Computed values

a-InGaZnO4 at a low density of 5.53 g/cm³, O atom (neighbours Ga at 1.86 Å (which has 5 O), Zn at 2.08 Å (5 O), In at 2.25 Å (5 O); 3.36 Å from the defect) at an O vacancy holding one H (charge -1; as H on metal; the missing O was bonded to 3 In and 1 Ga; nearest metals Zn at 1.4 Å, In at 1.8 Å, In at 2.3 Å, Ga at 3.0 Å and Ga at 3.5 Å) by r2SCAN meta-GGA (remark: not checked against measurements; a learned potential made the glass; metals trap two of the electrons, and in HSE06 such forms are almost never as stable as charge +1; includes a lasting rearrangement of the glass; without the cell's charged background, about 0.2 eV higher per unit of positive charge; with the core hole its sign may differ) → O 1s BE shift (initial state only) vs. mean O BE of the defect-free film -1.00 eV, initial-state chemical shift of the O 1s XPS binding energy from the same atom's defect-free value -0.99 eV